formula & symmetry & case & functional & line resistivity at 8 nm linewidth and 300 K (square cross-section, r2SCAN with any spin-orbit coupling correction) [μΩ cm] \\
\hline
Sc$_{2}$CuN & #129 & spin-orbit: if heavy & r²SCAN & 24.8 \\